crystal  space group  system  functional  lattice constant a [Å]  lattice constant c [Å]  mean distance from the doped site to its 4 nearest neighbours [Å]  change in volume per atom [%]
Ca2Pd4SnGe3  #115  substitutional As impurity at the Ge site (As_Ge) (4-fold site), 1 in 12  r2SCAN  4.306  10.58  2.711  0.214